compound  symmetry  case  method  remark  surface energy per unit area [J/m^2]
rhombohedral Cr1 In1 O2  R3̄m  (112̄0) facet, d_slab = 9.0 Å  HSE06  doubtful: it includes the strain energy of another functional's geometry  1.61
tetragonal Co2 Cu1 Ru1  I4̄m2  (100) facet, d_slab = 7.0 Å  rev-vdW-DF2  doubtful: it includes the strain energy of another functional's geometry  2.51
hexagonal triiron silicide  P6₃/mmc  (0001) facet, d_slab = 8.1 Å  r2SCAN  doubtful  1.89
rhombohedral Al3 Pt1 Ru4 Ti2  R3m  (112̄0) facet, d_slab = 6.4 Å  PET-OMat-S (machine-learned potential)  -  2.28
tetragonal Mo1 Ru3 V2  P4/mmm  (101) facet, d_slab = 11.1 Å  MACE-MPA-0 (machine-learned potential)  -  2.52
tetragonal Nb1 Sn2  I4/mcm  (101) facet, d_slab = 4.3 Å  optPBE-vdW  doubtful: it includes the strain energy of another functional's geometry  0.92
VMnAl2  F-43m  (110) surface, 16.6 Å film  PBEsol  doubtful  2.22
hexagonal Mg1 Sn5  P6̄2m  (101̄0) facet, d_slab = 14.8 Å  BEEF-vdW  doubtful: it includes the strain energy of another functional's geometry  0.30
orthorhombic Ag2 Se1 Si1 Te2  Cmc2₁  (010) facet, d_slab = 7.4 Å  HSE06  -  0.13
orthorhombic Cu2 Ge1 Te4 Tl2  Fmm2  (110) facet, d_slab = 12.4 Å  HSE06  -  0.13
tetragonal H4 K1 Mg1 Rb1  I4mm  (100) facet, d_slab = 4.1 Å  r2SCAN+rVV10  -  0.39
rhombohedral Ba1 In4 Ir1 Rh2  R3̄m  (101̄0) facet, d_slab = 6.5 Å  LDA  doubtful: it includes the strain energy of another functional's geometry  1.47